{"compound": "B2PSb(11-20) slab", "space_group": "R3m, rhombohedral", "system": "t_film = 8.6 Å", "method": "sX-LDA", "conduction band minimum below the vacuum level [eV]": 4.7}
{"compound": "PtGeTe(010) slab", "space_group": "Pca2_1, orthorhombic", "system": "t_film = 12.6 Å", "method": "HSE06", "conduction band minimum below the vacuum level [eV]": 5.0}
{"compound": "BaMg2S3(010) slab", "space_group": "Immm, orthorhombic", "system": "t_film = 5.2 Å", "method": "r2SCAN", "conduction band minimum below the vacuum level [eV]": 2.3}
{"compound": "YFBr2", "space_group": "Immm, orthorhombic", "system": "ultrathin sheet, 2-layer", "method": "r2SCAN", "conduction band minimum below the vacuum level [eV]": 3.6}
{"compound": "ZrSnS3Se", "space_group": "Pmn2_1, orthorhombic", "system": "ultrathin sheet, 1 ML", "method": "LDA", "remark": "doubtful", "conduction band minimum below the vacuum level [eV]": 6.4}
{"compound": "Hf2TiS5Se", "system": "Se(S)× center (site 2 of 5) in a sheet, 27-atom supercell", "method": "HSE06", "conduction band minimum below the vacuum level [eV]": 5.2}
{"compound": "CsClF(110) slab", "space_group": "I4/mmm, tetragonal", "system": "t_film = 6.0 Å", "method": "PBEsol", "conduction band minimum below the vacuum level [eV]": 2.7}
{"compound": "SnGe2SeTe2(010) slab", "space_group": "Cm, monoclinic", "system": "t_film = 4.2 Å", "method": "PBEsol", "conduction band minimum below the vacuum level [eV]": 4.0}